DFT results

Crystal, Case, Functional, Remark, E_m of the S interstitial/interstitialcy along [-101] [eV], E_m of the S interstitial/interstitialcy along [1-21] [eV]
S diffusion along the coincidence interface of Ir(111) with bcc Ta(110), "commensurate 6:5 supercell, rotated 19.5°, with Ta strained 0.8%/-1.3%", RPBE, "the same calculation in r2SCAN missed its lab check; an idealized interface; metastable, as the host can rebuild around the defect; the defect probably lies lower away from the interface", 0.51, 0.51
S diffusion along the coincidence interface of Ir(111) with N-terminated wurtzite AlN(000-1), "domain-matched at 4:3 surface unit cells, 30° twist, AlN carrying strains of 1% and 1%", r²SCAN, this method missed its lab check; an idealized interface, 1.42, 1.42